Formula	Space group	Case	Functional	Remark	Result
RuPdSi₄	R3̄m, #166	-	r2SCAN	-	mean density of states in a window of roughly ±0.4 eV centred on EF 0.353 states/eV per atom
Ti₂PdIn	P4/mmm, #123	point defect Ag_Pd, 1/8 substitution	r2SCAN	-	mean density of states in a window of roughly ±0.4 eV centred on EF 1.114 states/eV per atom
HfPd5In4	P4/mmm	-	MS1	-	mean density of states in a window of roughly ±0.4 eV centred on EF 0.362 states/eV per atom
NbReS₂Te₂	Imm2, #44	-	SCAN+rVV10	-	mean density of states in a window of roughly ±0.4 eV centred on EF 0.500 states/eV per atom
CuNi3O4	Fmmm	-	LDA	-	mean density of states in a window of roughly ±0.4 eV centred on EF 0.562 states/eV per atom
ordered FeGa₀.₂₅Al₀.₇₅	Pmmm, #47	point defect Os_Fe (next to 8 Al), 1/16 substitution	PBEsol	-	mean density of states in a window of roughly ±0.4 eV centred on EF 1.063 states/eV per atom; spin polarization near the Fermi level -57.04 %; total spin magnetic moment of the cell 10.98 Bohr magnetons; max. atomic spin moment ms 1.035 Bohr magnetons
Ba₆PtAu₂P	R3, #146	-	r²SCAN+D3(BJ)-ATM	-	mean density of states in a window of roughly ±0.4 eV centred on EF 0.733 states/eV per atom
Hf5Si3	P-31m	Mo substituting for Hf (8-fold site), 1 in 30	PBEsol	-	mean density of states in a window of roughly ±0.4 eV centred on EF 0.483 states/eV per atom
Ti₃Co₂Cu₃	P6̄2m, #189	point defect Ag_Cu, 1/9 substitution	TASK	-	mean density of states in a window of roughly ±0.4 eV centred on EF 0.560 states/eV per atom
La₉AlSn₂	P4/mmm, #123	point defect Al_La× (site 1 of 4), 24-atom simulation cell	HSE12s	-	mean density of states in a window of roughly ±0.4 eV centred on EF 0.940 states/eV per atom
AuSnSb	P3m1, #156	point defect V_Au×, 27-atom simulation cell	PBEsol	-	mean density of states in a window of roughly ±0.4 eV centred on EF 0.523 states/eV per atom
MnAu8Cu2	C2/m	-	PBEsol	-	mean density of states in a window of roughly ±0.4 eV centred on EF 0.320 states/eV per atom; spin polarization near the Fermi level -7.67 %; max. atomic spin moment ms 4.021 Bohr magnetons
HfNb₄C₃	P6₃/mmc, #194	point defect N_C (site 2 of 2), 16.7% N doping	LDA	-	mean density of states in a window of roughly ±0.4 eV centred on EF 0.585 states/eV per atom
ZrS	P4/nmm	W substituting for Zr, 25% W	vdW-DF3-opt1	doubtful: the average over energy may be far from the value at the Fermi level itself, and can even change the other way	mean density of states in a window of roughly ±0.4 eV centred on EF 0.668 states/eV per atom
Hf₃Zr₂Ge₃	P6₃/mcm, #193	point defect Ta_Zr, 1/8 substitution	PBEsol	-	mean density of states in a window of roughly ±0.4 eV centred on EF 0.504 states/eV per atom
Sc₃Ir₂Zn	P4/mmm, #123	point defect Ir_Sc× (14-fold site), 24-atom simulation cell	r²SCAN+SOC	-	mean density of states in a window of roughly ±0.4 eV centred on EF 0.396 states/eV per atom